Simulation summary

amorphous SiO2 on amorphous InGaZnO4 (model 2), O vacancy with added H (charge +3; 0.6 Å into the amorphous InGaZnO4 from the interface; nearest its centre are H at 0.0 Å, O at 1.0 Å and O at 2.0 Å) in a stack | PBEsol on HSE06 geometries (remark: atoms' shifts narrowly missed their lab check; one small model of the interface; includes a wider rearrangement of the stack; atoms move off their sites; the passivant doesn't stay bonded at the defect) | defect-induced O 1s BE shift without final-state effects (one atom 2.7 Å from the defect center, lower signed value of the 2 site types there): 0.93 eV | defect-induced O 1s core-level binding energy shift (initial-state approximation, single atom at 2.7 Å from the defect centre, higher-valued of 2 groups there): 1.00 eV | initial-state Zn 2p binding energy shift due to the defect, for a single atom 2.9 Å from the defect centre: 0.97 eV | initial-state O 1s binding energy shift due to the defect, for a single atom 3.0 Å from the defect centre: 0.75 eV | initial-state In 3d binding energy shift due to the defect, for a single atom 3.1 Å from the defect centre: 0.63 eV | initial-state O 1s binding energy shift due to the defect, for a single atom 3.1 Å from the defect centre: 1.47 eV
a-HfO2 on a-In3GaZn2O8, N on O's site with added H (charge 0; 0.9 Å into the amorphous In3GaZn2O8 from the interface; nearest its centre are H at 0.5 Å, N at 0.5 Å and Ga at 2.0 Å) in a stack | PBEsol on HSE06 geometries (remark: atoms' shifts narrowly missed their lab check; one small model of the interface) | initial-state O 1s binding energy shift due to the defect, for a single atom 3.5 Å from the defect centre: 0.00 eV | initial-state O 1s binding energy shift due to the defect, for a single atom 3.6 Å from the defect centre: 0.09 eV | initial-state O 1s binding energy shift due to the defect, for a single atom 4.2 Å from the defect centre: 0.01 eV | initial-state O 1s binding energy shift due to the defect, for a single atom 4.3 Å from the defect centre: -0.01 eV